Formula	Case	Functional	Remark	NQCC C_Q for ¹⁷O [MHz]
InGaZnO4 (amorphous, quench rate = 270 K/ps)	O atom (bonded to 2 In and 1 Ga; 1.64 Å from the defect) at interstitial H (charge -1; as a hydroxyl; nearest metals Ga at 2.5 Å, Ga at 2.6 Å, Zn at 2.6 Å, In at 2.7 Å and Ga at 2.8 Å)	LAK on r2SCAN geometries	such values missed their lab check; a learned potential made the glass; it may ionize in a larger cell; metals trap two of the electrons, and in HSE06 such forms are almost never as stable as charge +1; includes a lasting rearrangement of the glass	-3.30
amorphous In-Ga-Zn oxide (In:Ga:Zn = 5:1:6)	O atom (bonded to 3 In and 1 Zn; 2.56 Å from the defect) at an O vacancy holding two H (charge 0; as two H on metals; the missing O was bonded to 1 In, 1 Ga and 1 Zn; nearest metals Zn at 1.9 Å, Ga at 1.9 Å, In at 2.3 Å, Zn at 3.4 Å and Zn at 3.5 Å)	HSE06 on r2SCAN geometries	such values missed their lab check; a learned potential made the glass	-2.81